Simulation summary

compound	symmetry	theory	result
Ag2CuHgCl6	P1	r²SCAN+rVV10	nearest neighbours (Cu–Cl) 2.28 Å; nearest neighbours (Hg–Cl) 2.40 Å; nearest neighbours (Ag–Cl) 2.54 Å
LaSc(PO4)2	P-3m1	r2SCAN meta-GGA	nearest neighbours (P–O) 1.52 Å; nearest neighbours (Sc–O) 2.07 Å; nearest neighbours (La–O) 2.58 Å
Sc2Ag2Ga3	Cmcm	r2SCAN meta-GGA	nearest neighbours (Ga–Ga) 2.37 Å; nearest neighbours (Ag–Ga) 2.54 Å; nearest neighbours (Sc–Ga) 2.90 Å
PdAu3Ga3	C2/m	r2SCAN meta-GGA	nearest neighbours (Pd–Ga) 2.47 Å; nearest neighbours (Au–Ga) 2.53 Å
Y2C2F	C2/c	r2SCAN meta-GGA	nearest neighbours (C–C) 1.38 Å; nearest neighbours (Y–C) 2.30 Å; nearest neighbours (Y–F) 2.43 Å
V2Se3	P1	r2SCAN meta-GGA	nearest neighbours (V–Se) 2.40 Å
Rb4BiPu3O12	I4/mmm	r2SCAN meta-GGA	nearest neighbours (Pu–O) 1.99 Å; nearest neighbours (Bi–O) 2.30 Å; nearest neighbours (Rb–O) 3.07 Å
FeAuO	Cm	r2SCAN meta-GGA	nearest neighbours (Fe–O) 1.82 Å; nearest neighbours (Fe–Au) 2.68 Å; nearest neighbours (Au–O) 2.86 Å
Pd3Pt2Sb	Cmmm	r2SCAN meta-GGA	nearest neighbours (Pd–Pd) 2.77 Å; nearest neighbours (Pt–Sb) 2.78 Å
ScHf3Zn4	Pmmm	r2SCAN meta-GGA	nearest neighbours (Hf–Zn) 2.85 Å; nearest neighbours (Sc–Zn) 2.85 Å
C18H32CuN2O16	P-1	r²SCAN+rVV10	nearest neighbours (Cu–O) 1.95 Å
K2PuI4Br2	C2/m	r²SCAN+rVV10	nearest neighbours (Pu–Br) 2.75 Å; nearest neighbours (Pu–I) 2.99 Å; nearest neighbours (K–Br) 3.28 Å